DFT results

## trirutile-type F6LiV2
r²SCAN results
elongation of the equilibrium crystal shape: 1.19
flatness of the equilibrium crystal shape: 1
weighted surface energy of the Wulff shape: 0.804 J/m²
formation energy E_f of 5 nm NPs: -3.161 eV per atom